Computed values

RPBE//rev-vdW-DF2 gives the dissociation step Mo(OH)Cl$_{2}$(ad) → MoCl$_{2}$(ad) + OH(ad) on β-Mo$_{2}$N(001) with mixed Mo/N termination an intrinsic activation energy of the surface step, from the adsorbed reactant of 0.55 eV.
r2SCAN on r2SCAN+rVV10 geometries gives intact adsorbed HNEt2 on clean Si(100)-p(2×2) surface with asymmetric dimers (areal coverage of 0.85 per square nanometer) an E$_{vac}$(with adsorbate) − E$_{vac}$(without adsorbate) of -1.21 eV.
harmonic transition-state theory on optB88-vdW//rev-vdW-DF2 gives H loss from cyclo[CCHCHCHCH]* to the surface, giving cyclo[CCCHCHCH]* + H*, on Ru(10$\bar{1}$1) (remark: the same calculation in rev-vdW-DF2 missed its lab check on barriers) a log10 of the forward rate coefficient in s⁻¹ at 200 °C of 7.9, a log10 of the forward rate coefficient in s⁻¹ at 300 °C of 8.9, a log10 of the forward rate coefficient in s⁻¹ at 400 °C of 9.5 and a 300 °C reverse rate constant per site at unit coverages, log10(k/s⁻¹) of 7.4.
r²SCAN gives ScBe$_{5}$ intermetallic (P6/mmm) (r²SCAN geometry) a ballistic-limit conductance per cross-sectional area, current crossing the (0001) plane of 0.584 ×10¹⁵ S/m², a ballistic-limit conductance per cross-sectional area, current crossing the (10$\bar{1}$0) plane of 0.600 ×10¹⁵ S/m², a ballistic-limit conductance per cross-sectional area, current crossing the (11$\bar{2}$0) plane of 0.624 ×10¹⁵ S/m² and a ballistic-limit conductance per cross-sectional area, current crossing the (10$\bar{1}$1) plane of 0.657 ×10¹⁵ S/m².
r2SCAN+rVV10 gives a Zr atom (bonded to 3 N and 5 C, and to O of the surface) of intact adsorbed ZrCp(NMe2)3 on clean surface of InGaZnO$_{4}$ in the amorphous phase (areal coverage of 0.86 per square nanometer) (remark: one small patch, and a learned potential made the glass; at best metastable, as a reacted form is lower) a minimum bond distance r$_{min}$(Zr–N) of 2.09 Å, a d$_{max}$(Zr–N) of 2.38 Å, a minimum bond distance r$_{min}$(Zr–C) of 2.51 Å, a d$_{max}$(Zr–C) of 2.57 Å, a Zr(adsorbate)-O(surface) bond distance of 2.12 Å and a z − z(top heavy atom of the adsorbate-free surface) of 1.3 Å.
ωB97M-V//ωB97X-D3(BJ) gives the gas-phase dissociation Ga(MeCp)Me → Ga(MeCp) + CH3 (remark: not checked against measurements) a bond strength (BDE, 0 K) of 0.28 eV.
HSE gives Hf-site Au in ordered Hf$_{0.5}$Zr$_{0.5}$O$_{2}$ (P$\bar{1}$) (ordered structure, atoms exchanged with the bulk elements) (remark: a hybrid suits this metal reservoir poorly; not checked against measurements) a defect formation energy at mid-gap of 11.84 eV, an equilibrium charge state for a mid-gap Fermi level of -1 e, a formation energy at the VBM for charge state +1 of 11.81 eV, a formation energy at the VBM for charge state -1 of 14.56 eV, a formation energy at the VBM for charge state -2 of 17.90 eV and a formation energy at the VBM for charge state -3 of 21.39 eV.
HSE gives Hf-site Si next to an O vacancy defect in m-hafnium dioxide (charge -1, spin 1/2, on the O site with 3 Hf at a mean 2.08 Å, about C1 symmetry, nucleus: Hf with 6 O at 2.02 to 2.20 Å, 3.42 Å from the atom with the most spin) (remark: the isotropic part lacks core polarization) a ¹⁷⁷Hf HFC principal value A$_{ii}$ (lowest in magnitude) of 26.3 MHz, a ¹⁷⁷Hf principal hyperfine coupling constant (middle by magnitude) of 28.1 MHz and a largest-magnitude principal value of the ¹⁷⁷Hf hyperfine tensor of 34.1 MHz.
HSE06-D3//r2SCAN+rVV10 predicts that Co(EtCp)2 adsorbed on α-cristobalite SiO2(101) with 4.9 single silanols per nm² (0.61 intact molecules per nm²) (remark: the same calculation in r2SCAN+rVV10 missed its lab check) has an electronic adsorption energy ΔE$_{ads}$, exothermic negative of -0.95 eV.
r2SCAN with HSE06 band edges gives a F interstitial in B-tantalum(V) oxide (remark: a lower state may be missing) a q$_{min}$ (lowest stable charge state) of -1 e.
GGA-PBEsol predicts that an O interstitial in fcc gold (in the energetically most favorable arrangement on its migration route) (remark: this method missed its lab check) has a trace of the relaxation volume tensor of 13.9 Å^3.
HSE06 (partly with r2SCAN force constants) + T-matrix and Boltzmann transport gives Ag on Ga's site in zinc-blende GaAs (F-43m) (charge -2, no free-carrier scattering, 1e20 defects/cm³) (remark: the same calculation in r2SCAN missed its lab check on dopants that give free carriers; the defect's scattering is probably a little low) a LTC at 300 K with the defect modelled solely by changes in interatomic force constants of 28.4 W m-1 K-1.